Computed values

crystal & symmetry & theory & result \\
\hline
Al2Ca3P4 & C2/c, No. 15 & r2SCAN meta-GGA & mean Bader basin volume (Ca) 14.2 Å³; mean Bader basin volume (Al) 6.2 Å³; mean Bader basin volume (P) 36.4 Å³ \\
BePH3 & C2 & r2SCAN+rVV10 & mean Bader basin volume (Be) 2.3 Å³; mean Bader basin volume (P) 25.6 Å³; mean Bader basin volume (H) 11.3 Å³ \\
FeCoIr2Be2Si2 & P-4m2 & r2SCAN meta-GGA & mean Bader basin volume (Fe) 11.3 Å³; mean Bader basin volume (Co) 11.3 Å³; mean Bader basin volume (Ir) 21.8 Å³; mean Bader basin volume (Be) 1.9 Å³; mean Bader basin volume (Si) 7.9 Å³ \\
Ga4LaCa2 & Immm, No. 71 & r2SCAN meta-GGA & mean Bader basin volume (Ca) 16.2 Å³; mean Bader basin volume (La) 24.3 Å³; mean Bader basin volume (Ga) 30.2 Å³ \\
Ni2SnTe3 & P-3m1 & r2SCAN+rVV10 & mean Bader basin volume (Ni) 13.3 Å³; mean Bader basin volume (Sn) 23.7 Å³; mean Bader basin volume (Te) 27.9 Å³ \\
Sc3FeRh4 & P4/mmm & r2SCAN meta-GGA & mean Bader basin volume (Sc) 9.9 Å³; mean Bader basin volume (Fe) 11.3 Å³; mean Bader basin volume (Rh) 21.2 Å³ \\
Rb2PbSe2O8 & R-3m, No. 166 & r2SCAN meta-GGA & mean Bader basin volume (Rb) 23.3 Å³; mean Bader basin volume (Pb) 21.9 Å³; mean Bader basin volume (Se) 8.2 Å³; mean Bader basin volume (O) 15.9 Å³ \\
Sr3La2PuN6 & C2/m & r2SCAN meta-GGA & mean Bader basin volume (Sr) 18.1 Å³; mean Bader basin volume (La) 19.9 Å³; mean Bader basin volume (Pu) 15.5 Å³; mean Bader basin volume (N) 17.0 Å³ \\
CrSc3Mg2S8 & R-3m, No. 166 & r2SCAN meta-GGA & mean Bader basin volume (Mg) 6.5 Å³; mean Bader basin volume (Sc) 10.0 Å³; mean Bader basin volume (Cr) 10.1 Å³; mean Bader basin volume (S) 30.0 Å³ \\
ordered SnSe0.75S0.25 & Pm, No. 6 & r2SCAN+rVV10 & mean Bader basin volume (Sn) 23.9 Å³; mean Bader basin volume (Se) 29.8 Å³; mean Bader basin volume (S) 27.5 Å³ \\
GaY3 & Immm, No. 71 & r2SCAN meta-GGA & mean Bader basin volume (Y) 23.1 Å³; mean Bader basin volume (Ga) 36.8 Å³ \\
ordered RbYbSb0.5P0.5 & P4mm, No. 99 & r2SCAN+rVV10 & mean Bader basin volume (Rb) 33.3 Å³; mean Bader basin volume (Yb) 20.3 Å³; mean Bader basin volume (Sb) 57.6 Å³; mean Bader basin volume (P) 48.0 Å³ \\
ordered In0.125Ga0.875Sb & F-43m, No. 216 & r2SCAN+rVV10 & mean Bader basin volume (In) 26.0 Å³; mean Bader basin volume (Ga) 20.9 Å³; mean Bader basin volume (Sb) 36.9 Å³ \\
elpasolite EuKCs2F6 & - & r2SCAN meta-GGA & mean Bader basin volume (Cs) 37.6 Å³; mean Bader basin volume (K) 18.1 Å³; mean Bader basin volume (Eu) 14.8 Å³; mean Bader basin volume (F) 18.0 Å³ \\
Ag12Sr & I4/mmm, No. 139 & r2SCAN meta-GGA & mean Bader basin volume (Sr) 19.5 Å³; mean Bader basin volume (Ag) 19.4 Å³ \\
Cu2Pd3Mn2 & C2/m, No. 12 & r2SCAN meta-GGA & mean Bader basin volume (Mn) 11.1 Å³; mean Bader basin volume (Pd) 16.9 Å³; mean Bader basin volume (Cu) 12.2 Å³ \\
maucherite Ni11As8 & - & r2SCAN meta-GGA & mean Bader basin volume (Ni) 11.1 Å³; mean Bader basin volume (As) 16.5 Å³ \\
Sc3CrB7 & Cmcm & r2SCAN meta-GGA & mean Bader basin volume (Sc) 9.7 Å³; mean Bader basin volume (Cr) 9.1 Å³; mean Bader basin volume (B) 10.2 Å³ \\
Al3Au2Ca & C2/m, No. 12 & r2SCAN meta-GGA & mean Bader basin volume (Ca) 14.8 Å³; mean Bader basin volume (Au) 36.9 Å³; mean Bader basin volume (Al) 11.1 Å³ \\
tarbuttite (zinc hydroxide phosphate) & - & r2SCAN meta-GGA & mean Bader basin volume (Zn) 10.0 Å³; mean Bader basin volume (H) 2.0 Å³; mean Bader basin volume (P) 2.8 Å³; mean Bader basin volume (O) 14.3 Å³ \\
Ga3Rh9Y3Si2 & P-62m, No. 189 & r2SCAN meta-GGA & mean Bader basin volume (Y) 13.6 Å³; mean Bader basin volume (Rh) 18.6 Å³; mean Bader basin volume (Ga) 12.8 Å³; mean Bader basin volume (Si) 10.0 Å³ \\
Rb4HCl3 & Cmmm & r2SCAN+rVV10 & mean Bader basin volume (Rb) 30.0 Å³; mean Bader basin volume (H) 25.7 Å³; mean Bader basin volume (Cl) 39.3 Å³ \\
Sc2PdCuAl4 & Amm2 & r2SCAN meta-GGA & mean Bader basin volume (Sc) 11.8 Å³; mean Bader basin volume (Pd) 31.3 Å³; mean Bader basin volume (Cu) 25.1 Å³; mean Bader basin volume (Al) 13.5 Å³ \\
Sc5Cu5O13 & P1, No. 1 & r2SCAN meta-GGA & mean Bader basin volume (Cu) 11.9 Å³; mean Bader basin volume (Sc) 8.5 Å³; mean Bader basin volume (O) 12.6 Å³ \\